{"formula": "amorphous SiO2 with an areal OH density of 4.1 groups/nm²", "case": "reaction O-H* + O-Ru(C5H5)* → (O)2Ru* + CpH (later ligand exchange; following O-H* + RuCp2 → O-Ru(C5H5)* + CpH; the grafted Ru is bonded to one O and one OH of the surface), 1.45 nm² simulation cell", "xc": "r2SCAN+rVV10", "remark": "one patch of a glass that a learned potential made", "d(H–C) at the TS (bond formed) [Å]": 1.98, "d(Ru–O) at the TS (bond formed) [Å]": 2.10, "TS bond length of the O–H bond that is cleaved [Å]": 1.50, "TS bond length r(Ru–C), shortest of 5 bonds broken in the reaction [Å]": 2.10, "length of the longest of 5 scissile Ru–C bonds in the TS geometry [Å]": 2.16, "lower bound on the imaginary frequency of the transition state [cm-1]": 737}